DFT results

compound	space group	case	functional	result
LaMgAg	I4/mmm, no. 139	-	PBEsol	lowest ω_opt(Γ) (< 0 if imaginary) 66.61 1/cm; ρ_ab (phonon-limited, 300 K) 63.99 μΩ·cm; phonon-limited electrical resistivity ρ_c at 300 K 84.46 μΩ·cm; dimensionless electron–phonon coupling λ_el-ph 0.734; electron MFP at 300 K 2.584 nm
Ti2Zn3Ga	Pmm2	-	MACE-MPA-0 (machine-learned potential)	lowest ω_opt(Γ) (< 0 if imaginary) 91.20 1/cm
HgCd4STe4	R3m	+1.6% biaxial strain in the (0001) plane, other dimensions held	Stillinger-Weber (force field)	lowest ω_opt(Γ) (< 0 if imaginary) 28.86 1/cm
Au3NbTe4	P-43m	-3% biaxial strain in the (110) plane, other dimensions held	r2SCAN	lowest ω_opt(Γ) (< 0 if imaginary) 33.13 1/cm; one-third of the trace of the high-frequency dielectric tensor 10.68; n_∞ (orientational average) 3.268